Simulation summary

| Compound | System | Theory | Remark | Molecular adsorption energy (negative if bound) [eV] |
|---|---|---|---|---|
| clean, unfunctionalized surface of amorphous HfO2 | tetrakis(dimethylamido)hafnium adsorbed on a full inhibitor layer of aniline (bound by aniline → C6H6N* + H*; 1.7 per nm²), supercell area of 1.19 nm² | r2SCAN+rVV10 | not checked against measurements; one patch of a glass that a learned potential made | -1.80 |
| clean TiN(100) surface | tricarbonyl(trimethylenemethane)ruthenium adsorbed on a full inhibitor layer of isopropanol (bound by iPrOH → C3H7O* + ½ H2; 5.0 per nm²), supercell area of 1.78 nm² | r2SCAN+rVV10 | not checked against measurements | -0.47 |
| clean (0001) facet of Ru | H2 adsorbed on a full inhibitor layer of butyltrihydroxysilane (bound by Si(nBu)(OH)3 → SiC4H11O3* + ½ H2; 5.1 per nm²), supercell area of 1.57 nm² | optB88-vdW//r2SCAN+rVV10 | r2SCAN+rVV10 missed its lab check on layers' densities and losses | -0.05 |